* bare W(110) surface, reaction C7H18NSi* → CH2* + C6H16NSi* at a full inhibitor layer of (diethylamino)trimethylsilane (bound by SiMe3(NEt2) → SiC7H18N* + ½ H2; 2.0 per nm²), 1.48 nm² periodic slab model: transition-state theory on optB88-vdW//r2SCAN+rVV10 (remark: r2SCAN+rVV10 missed its lab check on layers' densities and losses; with estimated vibrations) Arrhenius activation energy for the forward reaction (250 °C) 0.08 eV, log10 k_fwd (k_fwd in s⁻¹) at 250 °C 11.9, log10 of the site-normalized forward reaction rate in s⁻¹ at 250 °C, treating the reaction as irreversible 11.9
* ruthenium (0001) surface with an ordered (2×2) oxygen adlayer in hcp hollows at 1/4 monolayer coverage, reaction Hf(OtBu)4 → Hf(OtBu)3* + OtBu* (Hf(OtBu)4 = tetrakis(tert-butoxo)hafnium), 1.76 nm² periodic slab model: r2SCAN+rVV10 (remark: the saddle covers only part of the step; the saddle may be that of another motion) Bader atomic charge of the Ru atom taking part in the reaction, at the transition state 0.30 e, Bader atomic charge of the Hf atom taking part in the reaction, at the transition state 2.57 e, Bader atomic charge of the O atom taking part in the reaction, at the transition state -1.07 e
* amorphous WO3 with 4.1 OH per nm² (a model of tungsten's native oxide), carrying the product of O-H* + RuCp2 → O-Ru(C5H5)* + CpH, H2 adsorbed, 1.46 nm² periodic slab model: optB88-vdW//r2SCAN+rVV10 (remark: not checked against measurements; one patch of a glass that a learned potential made; the precursor's own reaction is doubtful) energy change on adsorption of the intact molecule (negative if bound) -0.11 eV
* amorphous HfO2 film surface with an areal OH density of 6.7/nm², reaction [C6H6N]* + GaMe3 → Me* + [C6H6N]GaMe2 (GaMe3 = trimethylgallium) at a full inhibitor layer of aniline (bound by aniline + OH* → C6H6N* + H2O; 4.2 per nm²), less one molecule per cell,, 1.19 nm² periodic slab model: ωB97M-V//r2SCAN+rVV10 (remark: not checked against measurements; from a constrained structure, not a true saddle; one patch of a glass that a learned potential made; the products lie above the transition state) apparent barrier (transition state vs. separated reactants) 0.28 eV
* bare TiN(100), reaction [C6H6N]* + InMe3 → Me* + [C6H6N]InMe2 (InMe3 = trimethylindium) at a full inhibitor layer of aniline (bound by aniline → C6H6N* + ½ H2; 4.5 per nm²), 1.78 nm² cell, gas at 10 Pa: transition-state theory on rev-vdW-DF2//r2SCAN+rVV10 (remark: not checked against measurements; no saddle was found; the products lie above the transition state; with estimated vibrations) log10 of the reactive sticking probability at 250 °C -16.3
* bare Cu(111), reaction RuCpEt(CO)2 → Ru(C5H5)(CO)2* + Et* (RuCpEt(CO)2 = dicarbonyl(cyclopentadienyl)(ethyl)ruthenium), 0.88 nm² cell, gas at 10 Pa: transition-state theory on r2SCAN+rVV10 (remark: this method missed its lab check on sticking probabilities; a lower path may exist; the product can fall back, so it assumes a further step that takes 1 s; the saddle may be that of another motion) log10 of the net rate per site in s⁻¹ at 150 °C, ignoring competing reactions -1.5, log10 of the net rate per site in s⁻¹ at 250 °C, ignoring competing reactions -1.3, log10 of the net rate per site in s⁻¹ at 350 °C, ignoring competing reactions -1.1, log10 of the net rate per site in s⁻¹ at 450 °C, ignoring competing reactions -1.5
* α-cristobalite SiO2(101) with a surface OCH3 density of 4.9 nm⁻², reaction RuO4 → RuO4* (with its Ru=O added across a bond of the surface's Si, which opens), 1.63 nm² periodic slab model: optB88-vdW//r2SCAN+rVV10 (remark: not checked against measurements; the product is barely a minimum) reaction energy with the products still adsorbed, referenced to the separated reactants 1.43 eV
* bare W-terminated (0001) surface of WC, reaction C4H12NSi* → CH3* + C3H9NSi* at a full inhibitor layer of (dimethylamino)trimethylsilane (bound by SiMe3(NMe2) → SiC4H12N* + CH3*; 1.1 per nm²), 0.88 nm² periodic slab model: rev-vdW-DF2//r2SCAN+rVV10 (remark: r2SCAN+rVV10 missed its lab check on layers' densities and losses) kinetic barrier 0.87 eV